r2SCAN gives cubic IrCoV6 (No. 200) a net magnetic moment of 0.00 μB/atom.

r²SCAN+rVV10 gives CdY2S4 thiospinel a shear modulus of 23 GPa and a Young's modulus of 63 GPa.

r2SCAN predicts that rhombohedral NaSbTe2 (No. 166) has a density of 5.24 g/cm³, an energy above competing phases of -27 meV/atom and a cohesive energy of 2.58 eV/atom. In the lab, NaSbTe2 (cubic, Fm-3m) shows a density of 5.24 g/cm³ (X-ray density, metastable, quenched).

r2SCAN predicts that orthorhombic Ir2MgB2 (No. 70) has a net magnetic moment of 0.00 μB/atom.